At the r²SCAN level, MgGeIrO6 (P-31c) shows a bulk elastic modulus of 142 GPa.
At the r²SCAN level, Ca2Bi2O5 (P-1) shows a bulk elastic modulus of 48 GPa.
At the r²SCAN level, ScMgNi2 (P4/mmm) shows a bulk elastic modulus of 102 GPa.
At the r²SCAN level, Ca2InGa2 (Cmmm) shows a bulk elastic modulus of 42 GPa.
At the r²SCAN level, Y2ZrPt9 (P4/mmm) shows a bulk elastic modulus of 201 GPa.
At the r²SCAN level, ZrFeCo4 (F-43m) shows a bulk elastic modulus of 183 GPa.
At the r2SCAN+rVV10 level, Mn4SnTe8 (R-3m) shows a bulk elastic modulus of 29 GPa.
According to r²SCAN, PdPt4Zn5 (P4/mmm) has a bulk elastic modulus of 190 GPa.